Computed values

O_i in an Mo(110)/a-Al<sub>2</sub>O<sub>3</sub>/Mo(110) stack, electrode side of interface 1, 3.3 Å from the interface, 8.9×10¹³ /cm²; HSE06 (remark: one site in one model); Bader charge of the O atom: -1.32 e